First-principles data

Crystal  Symmetry  System  Functional  Remark  Result
pyrochlore Y$_2$V$_2$O$_7$  -  +0.75% biaxial strain in the (111) plane  DFT (r2SCAN)  -  density of states within about 0.4 eV of the Fermi energy 0.293 states/eV per atom; spin polarisation of the electronic states near the Fermi level 99.87 %; largest local magnetic moment (spin contribution) 1.093 Bohr magnetons; E$_{strained}$ − E$_{unstrained}$ -15.92 meV/atom; average in-plane stress (tensile positive) 3.066 GPa
cubic Pd$_3$Cd$_7$  Im$\bar{3}$m  on the lattice of Pd3Ga7  DFT (r2SCAN)  doubtful  density of states within about 0.4 eV of the Fermi energy 0.317 states/eV per atom
C12H12Br2Cl2AuN2  P-1  -  BEEF-vdW  -  density of states within about 0.4 eV of the Fermi energy 0.091 states/eV per atom
tetragonal Rh$_6$CoNiAl$_8$  I4/mmm  -  DFT (r2SCAN)  -  density of states within about 0.4 eV of the Fermi energy 0.357 states/eV per atom
hexagonal Ni$_3$AuSn$_2$  P6/mmm  P6/mmm order with 33% unlike pairs  vdW-DF-cx  doubtful  density of states within about 0.4 eV of the Fermi energy 0.571 states/eV per atom
tetragonal HfFe$_4$Al$_8$  I4/mmm  at 5 GPa  DFT (r2SCAN)  -  density of states within about 0.4 eV of the Fermi energy 0.416 states/eV per atom; spin polarisation of the electronic states near the Fermi level -23.88 %; largest local magnetic moment (spin contribution) 1.748 Bohr magnetons
MnFe3  P4/mmm  -  DFT-LDA  -  density of states within about 0.4 eV of the Fermi energy 1.267 states/eV per atom; spin polarisation of the electronic states near the Fermi level 34.81 %; largest local magnetic moment (spin contribution) 2.172 Bohr magnetons
trüstedtite (Ni$_3$Se$_4$)  -  -  OFR2  -  density of states within about 0.4 eV of the Fermi energy 0.639 states/eV per atom
Ir4Pt6Ni2CuAu3  P1  at 1.5 GPa  r²SCAN+SOC  -  density of states within about 0.4 eV of the Fermi energy 1.032 states/eV per atom
orthorhombic NbMoWReSe$_8$  Pmm2  +1.5% biaxial strain in the (010) plane  r²SCAN+D3(BJ)  -  density of states within about 0.4 eV of the Fermi energy 0.387 states/eV per atom; E$_{strained}$ − E$_{unstrained}$ 5.793 meV/atom; average in-plane stress (tensile positive) 3.001 GPa
trigonal Ru$_3$Ir  P3m1  -1.2% biaxial strain in the (0001) plane  DFT (r2SCAN)  -  density of states within about 0.4 eV of the Fermi energy 0.788 states/eV per atom; E$_{strained}$ − E$_{unstrained}$ 9.465 meV/atom; average in-plane stress (tensile positive) -9.466 GPa
orthorhombic AgCu$_2$GaS$_4$  Pmn2$_1$  -  TPSS  -  density of states within about 0.4 eV of the Fermi energy 0.669 states/eV per atom
monoclinic Cd$_2$SnHg$_3$Te$_6$  Cm  at 4 GPa  DFT (r2SCAN)  -  density of states within about 0.4 eV of the Fermi energy 0.287 states/eV per atom
tetragonal Ti$_4$CoNi$_3$Ge$_4$  I$\bar{4}$2m  on the lattice of Zr4CoNi3Ge4  DFT (PBEsol)  -  density of states within about 0.4 eV of the Fermi energy 0.774 states/eV per atom
Fe6Mn5Ni  Immm  on the lattice of Fe6Pt5Ni  DFT (r2SCAN)  doubtful: the run may have ended in a false, metastable or unconverged electronic or spin state  density of states within about 0.4 eV of the Fermi energy 0.729 states/eV per atom; spin polarisation of the electronic states near the Fermi level -57.65 %; largest local magnetic moment (spin contribution) 3.741 Bohr magnetons
tetragonal MoMn$_3$Pd$_{12}$  P4/mmm  -  v2-sregTM  -  density of states within about 0.4 eV of the Fermi energy 0.793 states/eV per atom; spin polarisation of the electronic states near the Fermi level 6.63 %; largest local magnetic moment (spin contribution) 4.011 Bohr magnetons
tetragonal Hf$_4$MoGa  P4/mcc  on the lattice of Hf4FeGa  DFT-LDA  -  density of states within about 0.4 eV of the Fermi energy 0.999 states/eV per atom
trigonal ordered Zr$_{0.2}$Ti$_{0.8}$Se$_2$  P$\bar{3}$m1  at 4 GPa  r²SCAN+D3(BJ)  -  density of states within about 0.4 eV of the Fermi energy 0.296 states/eV per atom
Mn5Fe2Ni7  P4/mmm  +3.6% biaxial strain in the (001) plane, other dimensions held  DFT (r2SCAN)  -  density of states within about 0.4 eV of the Fermi energy 0.590 states/eV per atom; spin polarisation of the electronic states near the Fermi level -49.88 %; largest local magnetic moment (spin contribution) 3.977 Bohr magnetons; E$_{strained}$ − E$_{unstrained}$ 31.76 meV/atom; average in-plane stress (tensile positive) 11.21 GPa
orthorhombic Au$_7$Cu$_2$In$_2$  Immm  -  DFT (r2SCAN)  -  density of states within about 0.4 eV of the Fermi energy 0.301 states/eV per atom
InAlBAs3  P3m1  P3m1 order with 50% unlike pairs  GAM  -  density of states within about 0.4 eV of the Fermi energy 0.050 states/eV per atom
orthorhombic Y$_4$Sb$_3$Bi  Cmmm  -  DFT (r2SCAN)  -  density of states within about 0.4 eV of the Fermi energy 0.111 states/eV per atom; relative energy vs. I4/mmm ordering -0.734 meV/atom
Fe2Ni9Pb  P4/mmm  -  hybrid DFT (HSE06)  -  density of states within about 0.4 eV of the Fermi energy 0.257 states/eV per atom; spin polarisation of the electronic states near the Fermi level -0.47 %; largest local magnetic moment (spin contribution) 3.554 Bohr magnetons
triclinic Rh$_4$Ir$_6$NiRu  P$\bar{1}$  -  hybrid DFT (HSE06)  -  density of states within about 0.4 eV of the Fermi energy 0.814 states/eV per atom
monoclinic Mg$_5$ZrTa$_3$  C2/c  -  MS-B86bl  -  density of states within about 0.4 eV of the Fermi energy 0.587 states/eV per atom
trigonal Al$_3$SbAs$_2$  P$\bar{3}$m1  P-3m1 order with 33% unlike pairs  hybrid DFT (HSE06)  -  density of states within about 0.4 eV of the Fermi energy 0.260 states/eV per atom
trigonal PbZr$_5$C$_3$Ge$_3$  P3m1  -  DFT (r2SCAN)  -  density of states within about 0.4 eV of the Fermi energy 0.507 states/eV per atom
LaAu7O12  Im-3  -  mBEEF  -  density of states within about 0.4 eV of the Fermi energy 0.272 states/eV per atom
orthorhombic WSi$_2$  Pnma  +0.8% biaxial strain in the (001) plane  mBEEF  -  density of states within about 0.4 eV of the Fermi energy 0.097 states/eV per atom
TiWS2Se2  P-3m1  +0.5% biaxial strain in the (0001) plane  OFR2  -  density of states within about 0.4 eV of the Fermi energy 0.263 states/eV per atom
monoclinic TaNb$_2$Co$_2$Al$_7$  Cm  +1.5% uniaxial strain along [010], other dimensions held  DFT-LDA  -  density of states within about 0.4 eV of the Fermi energy 0.682 states/eV per atom
tetragonal Ba$_4$Mg$_8$SnBiAs$_6$  I$\bar{4}$2m  -  GAM  -  density of states within about 0.4 eV of the Fermi energy 0.486 states/eV per atom